First-principles data

## dried a-SiO<sub>2</sub> substrate with strained Si exposed at the surface and free OH at 1.4 groups/nm², reaction HfCl4 → HfCl3* + Cl* (opening one of the surface's Si-O bonds), 1.45 nm² surface unit cell, gas-phase pressure of 10 Pa
transition-state theory on ωB97M-V//r2SCAN+rVV10 results
remark: r2SCAN+rVV10 missed its lab check on sticking probabilities; a higher saddle may lie on the way; one patch of a glass that a learned potential made; the slab has a lower form
activation energy for reaction out of the adsorbed state from the Arrhenius equation at 250 °C: 0.22 eV
common logarithm of the forward reaction rate coefficient (per second, from the adsorbed state) at 250 °C: 10.7
log10 of the backward rate constant (s⁻¹) at 250 °C: -5.7
base-10 logarithm of the reactive sticking coefficient, 250 °C: 0.0

## bare (100) face of TiN, reaction AlH3(NMe3) → AlH3* + NMe3* (AlH3(NMe3) = trihydrido(trimethylamine)aluminium) at a full inhibitor layer of aniline (bound by aniline → C6H6N* + ½ H2; 4.5 per nm²), 1.78 nm² surface unit cell, gas-phase pressure of 10 Pa
transition-state theory on rev-vdW-DF2//r2SCAN+rVV10 results
remark: not checked against measurements; a higher saddle may lie on the way; from a constrained structure, not a true saddle; its electronic state is in doubt; the inhibitors move aside, over an unknown barrier; with estimated vibrations
common logarithm of the forward reaction rate coefficient (per second, from the adsorbed state) at 250 °C: -12.6